Calculated properties

formula	space group	system	method	remark	result
indium gallium zinc oxide	P2/m	Ga and Zn ordered in rows, atom: O with 2 Ga at 1.89 to 1.90 Å and 2 Zn at 1.99 to 2.34 Å	r2SCAN ΔSCF	such values missed their lab check	O 1s core-level shift with respect to the site-averaged pristine bulk value 0.27 eV
amorphous Al2O3 on amorphous InGaZnO4	-	O atom (bonded to 3 Al at 1.81 to 1.88 Å; 0.6 Å into the amorphous Al2O3 from the interface) in a stack	r2SCAN ΔSCF on HSE06 geometries	atoms' shifts narrowly missed their lab check; one small model of the interface; the band offset between the layers probably has the wrong sign	O 1s XPS peak shift towards higher binding energy from the average position inside the amorphous InGaZnO4 0.28 eV
amorphous HfO2 on monolayer MoS2	-	O atom (bonded to 1 H at 0.96 Å and 2 Hf at 2.12 to 2.18 Å; 1.2 Å into the amorphous HfO2 from the interface) in a stack	PBEsol ΔSCF on HSE06+D3(BJ) geometries	atoms' shifts narrowly missed their lab check; one small model of the interface	O 1s XPS peak shift towards higher binding energy from the average position inside the amorphous HfO2 1.41 eV; initial-state (IS) term of the O 1s core-level shift (CLS) with the mean line inside the amorphous HfO2 taken as zero 0.78 eV; final-state part of the O 1s CLS (vs. a-HfO2 interior mean) 0.63 eV
α-cristobalite SiO2(101) with 2.4 OSiMe3 and 2.4 OH per nm²	-	O atom (in C2HF3O2; bonded to H and C) of reacted CF3COOH (turned into C3H4F3O2 (with CH3 from the slab, on Si)), coverage 0.61 per nm²	HSE06 ΔSCF on r2SCAN+rVV10 geometries	not checked against measurements; one of several forms of this termination; other products may be lower	BE(O 1s) − BE(O 1s of O bonded to H and C in gaseous CF3COOH) -2.95 eV
Al2O3 on Al0.25Ga0.75N(0001)	-	O atom (bonded to 3 Al at 1.86 to 1.91 Å; 2.4 Å from the defect's centre; 1.3 Å into the amorphous Al2O3 from the interface at the N face (000-1) of Al0.25Ga0.75N) at an O vacancy (charge +2; 3.2 Å into the amorphous Al2O3 from the interface at the N face (000-1) of Al0.25Ga0.75N) in a stack	PBEsol ΔSCF on HSE06 geometries	atoms' shifts narrowly missed their lab check; one small model of the interface; the glass has partly ordered; includes a wider rearrangement of the stack; atoms move off their sites; not converged with the cell's size	O 1s binding energy shift with respect to the same atom without the defect 0.69 eV; initial-state contribution to the O 1s core-level shift relative to the same atom without the defect 0.73 eV
amorphous In2O3 with an amorphous HfO2 overlayer	-	O atom (bonded to 1 H at 0.98 Å and 2 In at 2.05 to 2.15 Å; bonded to the added H; 2.9 Å into the amorphous In2O3 from the interface) at an O vacancy with added 2 H (charge +4; 0.3 Å into the amorphous In2O3 from the interface) in a stack	HSE06 ΔSCF	atoms' shifts narrowly missed their lab check; one small model of the interface; includes a wider rearrangement of the stack; atoms move off their sites; the passivant doesn't stay bonded at the defect	O 1s binding energy shift with respect to the same atom without the defect 2.76 eV
SiO2 on Si(001)	-	added O atom (bonded to 1 H at 1.05 Å and 1 Si at 1.57 Å with an angle of 119°; 2.8 Å into the amorphous SiO2 from the interface) at a Si dangling bond (backed by three O) with added O (charge -1; 3.0 Å into the amorphous SiO2 from the interface) in a stack	r2SCAN ΔSCF on HSE06 geometries	atoms' shifts narrowly missed their lab check; one small model of the interface; a bond of the stack has broken	O 1s BE shift (reference: mean peak position inside the amorphous SiO2, defect absent) -2.49 eV
Al2O3 on GaN(0001)	-	O atom (bonded to 3 Al at 1.81 to 1.85 Å; 2.6 Å from the defect's centre; 5.0 Å into the amorphous Al2O3 from the interface at the Ga face (0001) of GaN) at an O vacancy (charge +2; 3.6 Å into the amorphous Al2O3 from the interface at the Ga face (0001) of GaN) in a stack	HSE06 ΔSCF	atoms' shifts narrowly missed their lab check; one small model of the interface; the glass has partly ordered; includes a wider rearrangement of the stack	O 1s binding energy shift with respect to the same atom without the defect 1.42 eV